{"compound": "Rb2AsI5", "space_group": "#107", "method": "PBEsol+D3(BJ)", "m_e* [m_0]": 0.54}
{"compound": "MnC2N2SeS", "space_group": "#8", "method": "optB86b-vdW", "remark": "not the ground state", "m_e* [m_0]": 1.28}
{"compound": "In4GaP4As", "space_group": "#119", "method": "mTASK", "m_e* [m_0]": 0.11}
{"compound": "AgBS2", "space_group": "C2/c", "method": "rVV10", "m_e* [m_0]": 0.81}
{"compound": "Ga2AlB2N5", "space_group": "#44", "method": "LDA", "remark": "doubtful", "m_e* [m_0]": 0.45}
{"compound": "BeSiP2", "space_group": "#33", "method": "GLLB-SC", "m_e* [m_0]": 0.35}
{"compound": "Cd3Zn4S7", "space_group": "#160", "method": "AK13", "m_e* [m_0]": 0.29}
{"compound": "RbGaGeBr2Cl4", "space_group": "#5", "method": "PBEsol", "m_e* [m_0]": 0.95}
{"compound": "K3RbPd2H4", "space_group": "#38", "method": "PBEsol", "m_e* [m_0]": 0.30}
{"compound": "calcium gallate (CaGa2O4)", "space_group": "#227", "method": "LDA", "m_e* [m_0]": 0.31}
{"compound": "KH2I", "space_group": "#59", "method": "EV93", "m_e* [m_0]": 0.57}
{"compound": "TeAsBr", "space_group": "#156", "method": "LDA", "m_e* [m_0]": 0.22}
{"compound": "K2GeF2Cl4", "space_group": "#139", "method": "PBEsol", "m_e* [m_0]": 0.64}
{"compound": "In4Te3S", "space_group": "Pm", "method": "r2SCAN", "remark": "doubtful: it relaxed to a cell whose proportions differ from the given one's by over 8%", "m_e* [m_0]": 0.32}
{"compound": "CsHSe", "space_group": "#107", "method": "r2SCAN+rVV10", "m_e* [m_0]": 0.41}
{"compound": "La2SeF2Cl2", "space_group": "#166", "method": "rVV10", "m_e* [m_0]": 0.88}
{"compound": "Mg2Be3STe4", "space_group": "R3m", "method": "r2SCAN", "m_e* [m_0]": 0.32}
{"compound": "Pb6S2TeSe3", "space_group": "Amm2", "method": "r2SCAN", "m_e* [m_0]": 0.25}
{"compound": "In4AlP5", "space_group": "#160", "method": "HISS", "m_e* [m_0]": 0.13}
{"compound": "MgCdZn4Se2Te4", "space_group": "#21", "method": "optB86b-vdW", "m_e* [m_0]": 0.09}
{"compound": "KCaAt3", "space_group": "#194", "method": "r2SCAN", "m_e* [m_0]": 0.28}
{"compound": "Na2AgNbO4", "space_group": "#121", "method": "GAM", "m_e* [m_0]": 0.69}
{"compound": "Fr5CuO2Te", "space_group": "#123", "method": "r2SCAN+D3(BJ)-ATM", "m_e* [m_0]": 0.40}
{"compound": "BaAgBiSe3", "space_group": "#11", "method": "HISS", "m_e* [m_0]": 0.29}
{"compound": "barium gallate (BaGa2O4)", "space_group": "#40", "method": "PBEsol+D3", "m_e* [m_0]": 0.36}
{"compound": "RbKS", "space_group": "F-43m", "method": "r2SCAN", "m_e* [m_0]": 0.37}
{"compound": "Cd4ZnS2Te3", "space_group": "#160", "method": "r2SCAN", "m_e* [m_0]": 0.11}
{"compound": "Mg2CuInS4", "space_group": "#121", "method": "r2SCAN+D3(BJ)-ATM", "m_e* [m_0]": 0.23}
{"compound": "LiSrTlCl6", "space_group": "#149", "method": "r2SCAN", "m_e* [m_0]": 0.64}
{"compound": "Ga4AlPAs4", "space_group": "#160", "method": "r2SCAN", "m_e* [m_0]": 0.09}
{"compound": "Ba2PtH4", "space_group": "#139", "method": "PBEsol", "m_e* [m_0]": 0.49}
{"compound": "Cu2InGaO4", "space_group": "C2/m", "method": "r2SCAN-L", "m_e* [m_0]": 0.47}